Simulation summary

the wet-etch step in which HF in water breaks the Ge-O bond of the GeO2 cluster model Ge(OGeH3)2(OH)-OGeH3 (1 M etchant, 3 more waters treated explicitly, associative channel) was studied in ωB97M-V/SMD//B3LYP-D4 (remark: this method missed its lab check), where its electronic energy of the third transition state relative to the separated reactants (Ge-O breaks) equals -37.9 kJ/mol and its electronic energy of the product complex relative to the separated reactants equals -42.9 kJ/mol.